compound & space group & case & method & remark & result \\
\hline
Al3TiRh4 & P4/mmm & on the lattice of Mg3TiRh4 & DFT-r2SCAN & - & density of states N(E) averaged over approximately E$_{F}$ ± 0.2 eV 0.559 states/eV per atom \\
HfV$_{5}$ & No. 164 & - & r²SCAN+SOC & - & density of states N(E) averaged over approximately E$_{F}$ ± 0.2 eV 1.508 states/eV per atom \\
Bi2Te3-type In$_{2}$Te$_{3}$ & No. 166 & +4.5% uniaxial strain along [11-20] & r²SCAN+D3(BJ) & - & density of states N(E) averaged over approximately E$_{F}$ ± 0.2 eV 0.239 states/eV per atom; strain energy E$_{s}$ 10.47 meV/atom; uniaxial stress (tension positive) 2.262 GPa \\
Fe$_{2}$Pd$_{4}$CuPt & No. 65 & at 16 GPa & DFT-HSE06 & - & density of states N(E) averaged over approximately E$_{F}$ ± 0.2 eV 0.305 states/eV per atom; spin polarization near the Fermi level -22.10 %; largest atomic spin magnetic moment 3.739 μB \\
BaCu$_{2}$InS$_{4}$ & No. 121 & - & TPSS & - & density of states N(E) averaged over approximately E$_{F}$ ± 0.2 eV 0.422 states/eV per atom \\
Pt$_{3}$Cu$_{2}$ & No. 166 & - & DFT-r2SCAN & doubtful: the average over energy may be far from the value at the Fermi level itself, and can even change the other way & density of states N(E) averaged over approximately E$_{F}$ ± 0.2 eV 0.768 states/eV per atom \\
TaNb$_{3}$Se$_{2}$ & No. 99 & +1.5% biaxial strain in the (001) plane & rVV10 & - & density of states N(E) averaged over approximately E$_{F}$ ± 0.2 eV 0.637 states/eV per atom; strain energy E$_{s}$ 8.072 meV/atom; mean biaxial stress (tension positive) 4.381 GPa \\
NiCu$_{2}$ & No. 139 & on the lattice of NiAu2 & r²SCAN+SOC & doubtful: the average over energy may be far from the value at the Fermi level itself, and can even change the other way & density of states N(E) averaged over approximately E$_{F}$ ± 0.2 eV 0.887 states/eV per atom \\
BaSm$_{2}$O$_{3}$ & No. 164 & on the lattice of BaLa2O3 & DFT-PBEsol & - & density of states N(E) averaged over approximately E$_{F}$ ± 0.2 eV 2.912 states/eV per atom; spin polarization near the Fermi level 94.64 %; largest atomic spin magnetic moment 5.392 μB \\
TaGe & No. 109 & - & DFT-PBEsol & - & density of states N(E) averaged over approximately E$_{F}$ ± 0.2 eV 0.872 states/eV per atom; Fermi velocity averaged over the Fermi surface 2.303 10⁵ m/s \\
MgY$_{2}$ScN & No. 123 & - & AM05 & - & density of states N(E) averaged over approximately E$_{F}$ ± 0.2 eV 0.715 states/eV per atom \\
CaYS2 & P63/mmc & - & mBEEF & - & density of states N(E) averaged over approximately E$_{F}$ ± 0.2 eV 0.361 states/eV per atom \\
La$_{2}$TeS & No. 160 & - & DFT-HSE06 & doubtful: the average over energy may be far from the value at the Fermi level itself, and can even change the other way & density of states N(E) averaged over approximately E$_{F}$ ± 0.2 eV 0.100 states/eV per atom \\
Zr$_{2}$VAl$_{3}$ & No. 166 & +2.4% uniaxial strain along [0001] & DFT (LDA) & - & density of states N(E) averaged over approximately E$_{F}$ ± 0.2 eV 1.065 states/eV per atom; largest atomic spin magnetic moment 0.009 μB; spin polarization near the Fermi level -4.63 % \\
ZrAu4 & I4/m & on the lattice of TiAu4 & DFT-r2SCAN & - & density of states N(E) averaged over approximately E$_{F}$ ± 0.2 eV 0.351 states/eV per atom \\
Cu$_{2}$Sn$_{3}$ & No. 164 & - & DFT-r2SCAN & - & density of states N(E) averaged over approximately E$_{F}$ ± 0.2 eV 0.381 states/eV per atom \\